Simulation summary

Task: estimate the AM05 result for GeC3Si6 [Cm] (remark: doubtful: it includes the strain energy of another functional's geometry).
Answer: excess enthalpy over a mechanical mixture of Cm Ge2Si3 and Cm C2Si3 -58.24 meV atom⁻¹